DFT results

When Pd3Ge4 [R-3m, #166] is calculated with HSE06, the electronic density of states near the Fermi level (within about 0.4 eV) is 0.310 states/eV per atom.
When an O-for-C substitution in Sc5C [R-3m, #166] (site fraction 1/4) is calculated with HSE06, the electronic density of states near the Fermi level (within about 0.4 eV) is 0.925 states/eV per atom.
When Zr8Ti15VMo8 [I4mm] is calculated with HSE06, the electronic density of states near the Fermi level (within about 0.4 eV) is 1.043 states/eV per atom.
When a neutral Au interstitial in Ba2NiAuAs2 [P-6m2] (24-atom cell) is calculated with MVS (remark: doubtful: a label or description may not fit the structure that was computed), the electronic density of states near the Fermi level (within about 0.4 eV) is 0.323 states/eV per atom.
We ran PBEsol on neutral antisite Sn on the Ag sublattice in LaAg2Sn2 [I4/mmm, #139] (25-site supercell) and found that its electronic density of states near the Fermi level (within about 0.4 eV) is 0.391 states/eV per atom.
We ran HSE06 on a neutral Nb-on-Pd antisite (site 5 of 5) in NbPd14Al [P4/mmm] (32-atom cell) and found that its electronic density of states near the Fermi level (within about 0.4 eV) is 0.461 states/eV per atom.
When Ti substituting for Ta in TaW4Mo [P21/m] (1 in 4) is calculated with HSE12, the electronic density of states near the Fermi level (within about 0.4 eV) is 0.303 states/eV per atom.
We ran r²SCAN on Ag substituting for Pb in PtPb2 [I4/mcm] (1 in 16) and found that its electronic density of states near the Fermi level (within about 0.4 eV) is 0.463 states/eV per atom.
We ran optB86b-vdW on TiNiCu4Al2 [Pmmm] and found that its electronic density of states near the Fermi level (within about 0.4 eV) is 0.588 states/eV per atom.
We ran MVS on Mg12Zn2In3Ga [P-6, #174] and found that its electronic density of states near the Fermi level (within about 0.4 eV) is 0.316 states/eV per atom.
When a La-for-Y substitution in YZnGa2 [P4/mmm, #123] (site fraction 1/8) is calculated with HSE06, the electronic density of states near the Fermi level (within about 0.4 eV) is 0.301 states/eV per atom.
We ran PBEsol on a Ga-for-B substitution in YNi3AuB [P-31m, #162] (site fraction 1/6) and found that its electronic density of states near the Fermi level (within about 0.4 eV) is 0.476 states/eV per atom.
We ran r2SCAN+SOC on neutral antisite Ru on the Ir sublattice in RuIr3O8 [R-3, #148] (24-site supercell) and found that its electronic density of states near the Fermi level (within about 0.4 eV) is 0.568 states/eV per atom.
When a Pb-for-Sb substitution in Y5Sb3 [P63/mcm, #193] (site fraction 1/12) is calculated with HSE06, the electronic density of states near the Fermi level (within about 0.4 eV) is 0.618 states/eV per atom.
When a Ba-for-Cs substitution in Cs2KNiF6 [Fm-3m, #225] (site fraction 1/8) is calculated with r2SCAN+rVV10, the electronic density of states near the Fermi level (within about 0.4 eV) is 0.446 states/eV per atom, the spin polarization around the Fermi energy is -53.55 %, the total magnetization of the cell is 10.99 μ_B and the maximum spin magnetic moment on a single atom is 2.111 μ_B.
When a neutral Al vacancy (site 1 of 6) in TiNbW2Al12 [Pmmm, #47] (32-site supercell) is calculated with optB88-vdW, the electronic density of states near the Fermi level (within about 0.4 eV) is 0.236 states/eV per atom.